{"compound": "aqueous N2H6²⁺", "system": "singlet, protonated at amine N ×2; ligand, in any protonation state: hydrazine", "method": "ωB97M-V/SMD//B3LYP-D4 with no outer waters", "partial charge on the most negative donor atom from intrinsic atomic orbital analysis [e]": -0.31, "partial charge on the most positive H atom from intrinsic atomic orbital analysis [e]": 0.436}
{"compound": "amorphous oxide of In and Zn in the atomic ratio 1:3", "system": "O atom (bonded to 2 In and 2 Zn; 2.62 Å from the defect) at an O vacancy (charge +2; the missing O was bonded to 1 In and 4 Zn; nearest metals Zn at 2.0 Å, Zn at 2.0 Å, In at 2.3 Å, Zn at 2.8 Å and Zn at 2.9 Å)", "method": "r2SCAN", "remark": "not checked against measurements; a learned potential made the glass; without the cell's charged background, about 0.2 eV higher per unit of positive charge; with the core hole its sign may differ", "initial-state O 1s binding energy relative to the average for oxygen in the defect-free film [eV]": 0.27, "O 1s binding energy shift without final-state effects, relative to the same atom in the absence of the defect [eV]": 0.47}
{"compound": "4H-SiC", "space_group": "P63mc", "system": "interstitial F next to interstitial F, 4H polytype, charge -1, spin 1/2, about Cs symmetry, nucleus: C with 3 Si at 1.81 to 1.86 Å, with the most spin", "method": "r2SCAN on HSE06 geometries", "remark": "this charge is never the stable one", "spin density integrated over the atom's Voronoi cell [electrons]": 0.712}
{"compound": "gas-phase abstraction reaction of In(CH3)3 with OH to give In(CH2)(CH3)2 and H2O", "method": "transition-state theory with Eckart tunneling on ωB97M-V//ωB97X-D3(BJ)", "remark": "in ωB97M-V at 300 °C it's limited by collisions, so only an upper bound; overstated, as the saddle lies below the reactants", "log10 per-collision reaction probability (HPL, 100 °C)": 0.0, "log10 per-collision reaction probability (HPL, 200 °C)": 0.0, "log10 per-collision reaction probability (HPL, 300 °C)": -0.1, "log10 per-collision reaction probability (HPL, 400 °C)": -0.3}
{"compound": "the gas-phase dissociative electron attachment e⁻ + PhOMe → Ph + OCH3⁻", "system": "parent molecule: anisole", "method": "r2SCAN-D4//ωB97X-D3(BJ)", "remark": "not checked against measurements", "E_th (thermochemical, 0 K) [eV]": 2.60}
{"compound": "unsupported (011) nanosheet comprising 8 cationic layers of orthorhombic Pca21-HfO2", "system": "c as the polar axis, uptake of 1 HCl per surface in a 37 Å² cell", "method": "r2SCAN+rVV10", "remark": "not checked against measurements; it may have no barrier to the lower form; only metastable", "mean bond distance to the cations for 2-coordinate OH on the negatively polarised face [Å]": 2.17, "average QTAIM charge of OH with 2 cation neighbors at the surface with negative polarization charge [e]": -0.69}
{"compound": "OH adlayer on the Si-terminated CoSi2(111) surface", "system": "surface cell area 1.12 nm²", "method": "rev-vdW-DF2", "remark": "lies above a mixture of thinner and denser layers in rev-vdW-DF2", "work function at a coverage of 3.6 per nm² [eV]": 4.79, "layer-averaged Bader charge of the adsorbates at a surface density of 3.6 nm⁻² [e]": -0.78}
{"compound": "trivalent silicon defect bonded to three carbon atoms near the interface of SiO2 on the polar faces of 4H-SiC", "system": "0.8 Å into the 4H-SiC from interface 1, the Si face, (0001), of 4H-SiC against SiO2, total charge 0, reaction: Si• + H2 → Si-H + H", "method": "RPBE + transition-state theory with a kT/h prefactor", "remark": "one path at one site in one model; the released atom ends up bonded, not free; the same calculation in HSE06 missed its lab check", "order of magnitude, log10(k/s⁻¹), of the forward rate with zero-point vibrational energy correction at 125 °C": 2.7, "order of magnitude, log10(k/s⁻¹), of the forward rate with zero-point vibrational energy correction at 400 °C": 7.1, "log10 of the ZPE-corrected reverse rate constant in s⁻¹ at 125 °C": -6.0, "log10 of the ZPE-corrected reverse rate constant in s⁻¹ at 400 °C": 2.0}
{"compound": "aqueous Si-Ge scission with F⁻ as the etching species (SiH2F-GeH3 cluster for SiGe)", "system": "3 additional explicit water molecules, 1 M etchant, associative mechanism", "method": "ωB97M-V/SMD//B3LYP-D4", "remark": "this method missed its lab check", "product-complex free energy at 25 °C, referenced to the free reactants [kJ mol⁻¹]": -92.1}
{"compound": "short-circuited W(110)/Hf0.5Zr0.5O2(001)/W(110) capacitor with a polar Pca2_1 film", "system": "8 cation planes thick, ordered alloy, bcc W strained to fit the film, abrupt single-domain model, polarization counted from cubic fluorite, with 1/2 H added for each outermost cation at its top interface, at the top electrode", "method": "LDA on r2SCAN+rVV10 geometries", "remark": "the same calculation in r2SCAN+rVV10 missed its lab check; includes any change in the interface's bonding", "Φ_n(P away from electrode) − Φ_n(P toward electrode) [eV]": 0.08}
{"compound": "rock-salt Al0.75Sc0.25N doped with 2.08 at.% B (cation basis)", "system": "0 GPa, Al35Sc12BN48 quasirandom supercell, single configuration", "method": "HSE06 on r2SCAN+rVV10 geometries", "remark": "this method missed its lab check", "calculated band gap (counting any defect levels) [eV]": 3.02}
{"compound": "the reaction Si2H6* → 2 SiH3* on Si-terminated TiSi(210) (axes b < c < a)", "method": "r2SCAN+rVV10//rev-vdW-DF2", "remark": "not checked against measurements; an adsorbate has partly split", "ΔE of reaction with adsorbates at infinite separation [eV]": -0.15}